Simulation summary

SnHf2MoS8 (space group P3m1), at 8 GPa
functional: LDA
density of states within about 0.4 eV of the Fermi level: 0.217 states/eV per atom

ordered NbSnS3Te0.5Se0.5 (space group P3m1, trigonal)
functional: LDA
density of states within about 0.4 eV of the Fermi level: 0.384 states/eV per atom

RuNi3Si8 (ruthenium nickel silicide) (space group Cmmm, orthorhombic)
functional: GGA-PBE
density of states within about 0.4 eV of the Fermi level: 0.252 states/eV per atom

Li2CoMn3O8 (lithium cobalt manganese oxide) (space group R-3m, rhombohedral), +3% uniaxial strain along [11-20], other dimensions held
functional: GGA-PBE
remark: doubtful
density of states within about 0.4 eV of the Fermi level: 0.281 states/eV per atom
spin polarisation near the Fermi level: -88.68 %

CrNbN2 (chromium niobium nitride) (space group P-6m2, hexagonal), no spin
functional: PW91
density of states within about 0.4 eV of the Fermi level: 0.637 states/eV per atom

cubic V4GaS8, +2.4% uniaxial strain along [001]
functional: GGA-PBE
remark: doubtful: the average over energy may be far from the value at the Fermi level itself, and can even change the other way
density of states within about 0.4 eV of the Fermi level: 0.407 states/eV per atom
spin polarisation near the Fermi level: -28.37 %

Ti-Ru-Rh-Al compound Ti3Ru5RhAl3 (space group P4mm, tetragonal), +4.5% uniaxial strain along [100]
functional: revPBE
density of states within about 0.4 eV of the Fermi level: 0.462 states/eV per atom

ZrTiGe2Si2 (space group P2), +1% biaxial strain in the (001) plane, other dimensions held
functional: LDA
density of states within about 0.4 eV of the Fermi level: 0.384 states/eV per atom

ordered WGe0.5Si0.5Te4 (space group Pmmm, orthorhombic)
functional: GGA-PBEsol
density of states within about 0.4 eV of the Fermi level: 0.849 states/eV per atom

cubic ScB12, -1.5% biaxial strain in the (110) plane
functional: LAK
density of states within about 0.4 eV of the Fermi level: 0.074 states/eV per atom
energy relative to the unstrained cell: 6.942 meV/atom
mean in-plane stress, positive in tension: -9.252 GPa

Ir-Cu-Al compound IrCu3Al8 (space group C222, orthorhombic), +2% biaxial strain in the (001) plane
functional: GGA-PBE
density of states within about 0.4 eV of the Fermi level: 0.412 states/eV per atom
mean in-plane stress, positive in tension: 3.214 GPa

Ti2Pt3Se10 (space group P-3m1)
functional: optB88-vdW
density of states within about 0.4 eV of the Fermi level: 0.297 states/eV per atom

MgZn2-type ThMn2
functional: LDA
density of states within about 0.4 eV of the Fermi level: 1.622 states/eV per atom
spin polarisation near the Fermi level: -14.15 %
largest spin moment on one atom: 2.367 μB

K-Ni-In compound KNi2In9 (space group P6/mmm, hexagonal), -2% biaxial strain in the (11-20) plane
functional: GGA-PBEsol
density of states within about 0.4 eV of the Fermi level: 0.351 states/eV per atom
energy relative to the unstrained cell: 5.550 meV/atom
mean in-plane stress, positive in tension: -1.781 GPa

VTa2C3 (vanadium tantalum carbide) (space group P-3m1, trigonal)
functional: GGA-PBEsol
density of states within about 0.4 eV of the Fermi level: 0.391 states/eV per atom

Mg-Al-Bi compound Mg14AlBi (space group P-6m2, hexagonal)
functional: optB88-vdW
density of states within about 0.4 eV of the Fermi level: 0.412 states/eV per atom